Calculations on Mg$_{5}$CdS$_{6}$ in C2/m with r²SCAN yield a lattice thermal conductivity in its best direction at 300 K by the Boltzmann equation in r2SCAN of 4.78 W/(m K).
With r2SCAN+rVV10, we obtain for CaZnTeS in R3m a lattice thermal conductivity in its best direction at 300 K by the Boltzmann equation in r2SCAN of 3.96 W/(m K).
With r2SCAN+rVV10, we obtain for LaHI2 in P63/mmc a lattice thermal conductivity in its best direction at 300 K by the Boltzmann equation in r2SCAN of 7.44 W/(m K).
With r²SCAN, we obtain for ZrO2 in P42/nmc a lattice thermal conductivity in its best direction at 300 K by the Boltzmann equation in r2SCAN of 6.08 W/(m K).
With r²SCAN, we obtain for RbY(TeO$_{3}$)$_{2}$ in Pnma a lattice thermal conductivity in its best direction at 300 K by the Boltzmann equation in r2SCAN of 1.88 W/(m K).
With r2SCAN+rVV10, we obtain for AgCd$_{2}$GaTe$_{4}$ in I$\bar{4}$2m a lattice thermal conductivity in its best direction at 300 K by the Boltzmann equation in r2SCAN of 2.08 W/(m K).
With r2SCAN+rVV10, we obtain for PtSnSe in P2$_{1}$3 a lattice thermal conductivity in its best direction at 300 K by the Boltzmann equation in r2SCAN of 11.99 W/(m K).
With r²SCAN, we obtain for cotunnite-type SrH$_{2}$ a lattice thermal conductivity in its best direction at 300 K by the Boltzmann equation in r2SCAN of 9.52 W/(m K).